DFT results

* Li$_{5}$PS$_{4}$Cl$_{2}$ (Amm2), +0.75% strain applied along the [010] axis: rev-vdW-DF2 average electron effective mass 1.27 mₑ
* boron phosphide (P6$_{3}$/mmc), pressurized to 3 GPa: rev-vdW-DF2 cell length a 3.193 Å, cell length c 6.649 Å, mass per unit volume 2.364 g/cm³, mean distance to the closest neighbouring atom 1.844 Å, ⟨d$_{NN}$⟩ (P site, 3-fold coordination) 1.844 Å; vs experimental value: BP (F-43m) at ambient pressure: density = 2.89 g/cm³
* CuK$_{2}$SbCl$_{6}$ (Fm-3m): DFT-PBEsol volume 26 Å^3/atom
* PbSi$_{3}$CGe$_{3}$ (Pmm2): DFT-PBE enthalpy of formation 0.4 eV atom⁻¹